Simulation summary

single F atom on free-standing 1L h-BN with a 21.8° 5–7 tilt grain boundary and B–B bonds (final site on arrival from the upper side of the relaxed defect, whose faces are inequivalent) was studied in r2SCAN+rVV10, where its highest harmonic normal-mode frequency of the guest with all host atoms fixed equals 650 cm-1, its 2nd highest guest harmonic frequency in the rigid-sheet approximation equals 269 cm-1 and its guest harmonic frequency ω (mode 3 in descending order, sheet held stationary) equals 186 cm-1.

Within r2SCAN+rVV10, one Si atom on free-standing monolayer h-BN with a four-atom hole (one N and its three neighbours) whose 6 rim atoms each carry one H (where it lands) (remark: within the noise) is found to have a guest harmonic frequency ω (mode 3 in descending order, sheet held stationary) of 82 cm-1.